First-principles data

Formula	Space group	Method	Result
GeIrTe	P21/c	r2SCAN	average partial charge on germanium by Bader partitioning 0.51 e; average partial charge on iridium by Bader partitioning -0.59 e; average partial charge on tellurium by Bader partitioning 0.08 e
Ba<sub>3</sub>SrS	Pm-3m	r2SCAN+rVV10	average partial charge on barium by Bader partitioning 0.80 e; average partial charge on strontium by Bader partitioning -0.84 e; average partial charge on sulfur by Bader partitioning -1.54 e
Sr<sub>3</sub>Pt<sub>3</sub>Zn<sub>8</sub>	Immm	r2SCAN	average partial charge on strontium by Bader partitioning 1.39 e; average partial charge on platinum by Bader partitioning -1.21 e; average partial charge on zinc by Bader partitioning -0.07 e
Ni2Pt8Au	C2/m	r2SCAN	average partial charge on nickel by Bader partitioning 0.56 e; average partial charge on platinum by Bader partitioning -0.14 e; average partial charge on gold by Bader partitioning 0.01 e
NbPt<sub>12</sub>Sn<sub>3</sub>	P4/mmm	r2SCAN	average partial charge on niobium by Bader partitioning 1.77 e; average partial charge on platinum by Bader partitioning -0.45 e; average partial charge on tin by Bader partitioning 1.20 e
VMnPd<sub>4</sub>	Pmmm	r2SCAN	average partial charge on vanadium by Bader partitioning 1.16 e; average partial charge on manganese by Bader partitioning 0.86 e; average partial charge on palladium by Bader partitioning -0.50 e
ZrAs2	P4/nmm	r2SCAN	average partial charge on zirconium by Bader partitioning 1.72 e; average partial charge on arsenic by Bader partitioning -0.86 e
BiBS<sub>3</sub>O<sub>12</sub>	C2/c	r2SCAN	average partial charge on bismuth by Bader partitioning 2.33 e; average partial charge on boron by Bader partitioning 2.46 e; average partial charge on sulfur by Bader partitioning 4.11 e; average partial charge on oxygen by Bader partitioning -1.43 e
YAgIn<sub>5</sub>	P4/mmm	r2SCAN	average partial charge on yttrium by Bader partitioning 1.49 e; average partial charge on silver by Bader partitioning -0.52 e; average partial charge on indium by Bader partitioning -0.19 e
Rb<sub>4</sub>RhSbBr<sub>12</sub>	P4/mmm	r2SCAN+rVV10	average partial charge on rubidium by Bader partitioning 0.86 e; average partial charge on rhodium by Bader partitioning 0.75 e; average partial charge on antimony by Bader partitioning 1.76 e; average partial charge on bromine by Bader partitioning -0.50 e
Rb4H3Cl	Cmmm	r2SCAN+rVV10	average partial charge on rubidium by Bader partitioning 0.79 e; average partial charge on hydrogen by Bader partitioning -0.78 e; average partial charge on chlorine by Bader partitioning -0.85 e
pseudowollastonite (CaSiO<sub>3</sub>)	C2/c	r2SCAN	average partial charge on calcium by Bader partitioning 1.66 e; average partial charge on silicon by Bader partitioning 3.31 e; average partial charge on oxygen by Bader partitioning -1.66 e